Computed values

Y2FeIrGa4 (Amm2) was studied in PET-OMat-S (machine-learned potential) (remark: not the ground state), where its lowest optical phonon at the zone centre (negative if imaginary) equals 58.26 cm⁻¹.
Within BEEF-vdW, Sn incorporated on the P sublattice (site 3 of 5) in triclinic In6Al2P5As3 (P1) (1 in 10) (remark: doubtful: it includes the strain energy of another functional's geometry) is found to have a substitution energy of 1.59 eV.